Ga2At3 (I41/amd), -0.75% biaxial strain in the (110) plane / SCAN+rVV10 (remark: doubtful) / DOS within ~0.2 eV of EF: 0.126 states/eV per atom
PdAuSb2 (P-3m1) / DFT (LDA) / DOS within ~0.2 eV of EF: 0.404 states/eV per atom / average Fermi velocity: 7.311 10⁵ m/s
In2H2IBr3 (P3m1) / SG4 / DOS within ~0.2 eV of EF: 0.193 states/eV per atom
Pd2Ni (I4/mmm), +3% uniaxial strain along [001] / PBEsol+SOC / DOS within ~0.2 eV of EF: 1.600 states/eV per atom / largest local spin magnetic moment μ_spin: 0.845 μ_B / largest absolute orbital contribution to an atom's magnetic moment: 0.079 μ_B
Ag3Sb (Pmmn) / DFT-PBEsol / DOS within ~0.2 eV of EF: 0.229 states/eV per atom
TiTaCo2Ge2 (titanium tantalum cobalt germanide) (P4mm), cell parameters taken from TiTaV2Ge2 / PBEsol+SOC / DOS within ~0.2 eV of EF: 1.270 states/eV per atom / largest local spin magnetic moment μ_spin: 0.618 μ_B / largest absolute orbital contribution to an atom's magnetic moment: 0.052 μ_B
L1₂-ordered Pd3Ag, under biaxial strain of -2.25% in the (001) plane / MVS / DOS within ~0.2 eV of EF: 0.999 states/eV per atom
Ta-Pd compound Ta2Pd (I4/mcm) / r2SCAN+rVV10 / DOS within ~0.2 eV of EF: 0.866 states/eV per atom
CuSc2O (R3m), +3% biaxial strain in the (0001) plane, other dimensions held / DFT-r2SCAN / DOS within ~0.2 eV of EF: 0.675 states/eV per atom / average Fermi velocity: 2.295 10⁵ m/s / strain energy Es: 20.49 meV/atom / mean in-plane stress σ∥ (positive = tensile): 6.998 GPa
Al2Ru (Pmmm) / DFT (LDA) / DOS within ~0.2 eV of EF: 0.191 states/eV per atom
La2Pt3Si (lanthanum platinum silicide) (Pmm2) / AM05 / DOS within ~0.2 eV of EF: 0.550 states/eV per atom
La2ZnSi (lanthanum zinc silicide) (Fm-3m) / DFT-PBEsol / DOS within ~0.2 eV of EF: 0.667 states/eV per atom / average Fermi velocity: 3.684 10⁵ m/s / Voigt–Reuss–Hill shear modulus: 28.31 GPa / VRH Young's modulus: 73.77 GPa / elastic stiffness coefficient c11: 85.49 GPa / elastic stiffness coefficient c12: 50.86 GPa
Nb-Ni-Ga compound NbNi2Ga (P4/mmm) / OFR2 / DOS within ~0.2 eV of EF: 0.671 states/eV per atom / average Fermi velocity: 4.573 10⁵ m/s
Hf-Ta-Rh compound HfTa3Rh4 (Cm), under biaxial strain of +1.6% in the (001) plane / DFT-PBEsol / DOS within ~0.2 eV of EF: 0.822 states/eV per atom / strain energy Es: 9.601 meV/atom / mean in-plane stress σ∥ (positive = tensile): 5.817 GPa
ordered Sn0.5Si0.5P (I-42d) / SCAN+rVV10 / DOS within ~0.2 eV of EF: 0.113 states/eV per atom
Ba2Cu3S5 (barium copper sulfide) (Cmmm), under biaxial strain of +1% in the (001) plane / HISS (remark: doubtful: it relaxed to a cell whose proportions differ from the given one's by over 8%) / DOS within ~0.2 eV of EF: 0.095 states/eV per atom / strain energy Es: 2.109 meV/atom / mean in-plane stress σ∥ (positive = tensile): 1.353 GPa
La-Cu-Al compound LaCuAl6 (P4/mmm) / DFT-PBEsol / DOS within ~0.2 eV of EF: 0.270 states/eV per atom / Voigt–Reuss–Hill shear modulus: 44.30 GPa / VRH Young's modulus: 112.6 GPa / elastic stiffness coefficient c11: 115.0 GPa / elastic stiffness coefficient c12: 56.59 GPa / elastic stiffness coefficient c13: 63.31 GPa
CoNiGeSi (Pmn21) / DFT-PBEsol (remark: doubtful) / DOS within ~0.2 eV of EF: 0.334 states/eV per atom
Ca3Cd2As4 (C2/m), on the lattice of Ca3Cd2P4 / DFT-r2SCAN / DOS within ~0.2 eV of EF: 0.101 states/eV per atom
Ni3Ag (Pm-3m) / r2SCAN+SOC / DOS within ~0.2 eV of EF: 1.001 states/eV per atom / largest local spin magnetic moment μ_spin: 0.601 μ_B / largest absolute orbital contribution to an atom's magnetic moment: 0.054 μ_B
W3N2 (R-3m) / DFT-HSE06 / DOS within ~0.2 eV of EF: 0.384 states/eV per atom
TiVN (titanium vanadium nitride) (P4/mmm), cell parameters taken from TiTaN / DFT-PBEsol / DOS within ~0.2 eV of EF: 0.536 states/eV per atom / average Fermi velocity: 2.411 10⁵ m/s / directionally averaged bare plasma frequency: 3.011 eV / ab-plane unscreened plasma frequency: 3.021 eV / free-carrier plasma energy in the c direction: 2.991 eV / orientation-averaged ρλ product: 18.44 10⁻¹⁶ Ω m²
Hf4CN2 (I-4m2) / HSEsol / DOS within ~0.2 eV of EF: 0.461 states/eV per atom
Ag-Zn compound Ag2Zn (I4/mmm), under biaxial strain of +1.2% in the (100) plane / HSE12s / DOS within ~0.2 eV of EF: 0.244 states/eV per atom / average Fermi velocity: 13.44 10⁵ m/s / strain energy Es: 1.073 meV/atom / mean in-plane stress σ∥ (positive = tensile): 0.725 GPa
Pb2Fe2OS2F2 (I4/mmm) / DFT-PBEsol / DOS within ~0.2 eV of EF: 0.477 states/eV per atom / spin polarisation in the vicinity of the Fermi level: -34.70 % / Voigt–Reuss–Hill shear modulus: 36.20 GPa / VRH Young's modulus: 93.92 GPa / elastic stiffness coefficient c11: 145.9 GPa / elastic stiffness coefficient c12: 62.52 GPa
AgPt7Ge2 (Cm) / SCAN+rVV10 (remark: doubtful) / DOS within ~0.2 eV of EF: 0.472 states/eV per atom
Sn2V2CGe3 (Pmm2), cell parameters taken from Sn2Si2CGe3 / DFT-r2SCAN / DOS within ~0.2 eV of EF: 0.544 states/eV per atom / spin polarisation in the vicinity of the Fermi level: 53.31 % / largest local spin magnetic moment μ_spin: 1.685 μ_B
LaRu2Si2B (P4/mmm) / optB88-vdW / DOS within ~0.2 eV of EF: 0.455 states/eV per atom
Co-Pt-Ni-Al compound Co2PtNiAl2 (P4mm) / DFT-PBEsol / DOS within ~0.2 eV of EF: 0.816 states/eV per atom / spin polarisation in the vicinity of the Fermi level: -41.41 % / Voigt–Reuss–Hill shear modulus: 94.17 GPa / VRH Young's modulus: 244.9 GPa / elastic stiffness coefficient c11: 295.7 GPa / elastic stiffness coefficient c12: 140.0 GPa
Ni4AlGe3 (nickel aluminum germanide) (Im-3m) / DFT-r2SCAN / DOS within ~0.2 eV of EF: 0.375 states/eV per atom
MoSe3 (molybdenum selenide) (P6_322) / SG4 / DOS within ~0.2 eV of EF: 0.750 states/eV per atom
Ag-Sn compound Ag7Sn (Fm-3m), under biaxial strain of +1.5% in the (111) plane / r2SCAN+SOC / DOS within ~0.2 eV of EF: 0.250 states/eV per atom / strain energy Es: 4.185 meV/atom / mean in-plane stress σ∥ (positive = tensile): 2.400 GPa